1. interstitial H near the SiO₂/Si₀.₅Ge₀.₅(001) interface, with the Si₀.₅Ge₀.₅ strained to Si, on the a-SiO₂ side, 1.1 Å from interface 2, bonds to Si: 2 at charge +1, 1 at charge -1: DFT (r2SCAN) (remark: one site in one model; its rebonding leaves an atom further out short of a bond; its depth differs with its charge; the same calculation in HSE06 missed its lab check) (0/-1) charge transition level above the VBM of Si₀.₅Ge₀.₅ 0.13 eV